amorphous SiO₂ surface bearing 4.1 OH groups per nm², tricarbonyl(cycloheptatriene)molybdenum adsorbed on a full inhibitor layer of acetic acid (bound by AcOH + OH* → C2H3O2* + H2O; 3.4 per nm²), 1.45 nm² cell by transition-state theory on rev-vdW-DF2//r²SCAN+rVV10 (remark: not checked against measurements; one patch of a glass that a learned potential made; the slab has a lower form; with estimated vibrations) -> activation energy for molecular desorption from the Arrhenius equation at 250 °C 0.52 eV, log10[k_des,mol (s⁻¹)] at 150 °C 11.7, log10[k_des,mol (s⁻¹)] at 250 °C 12.9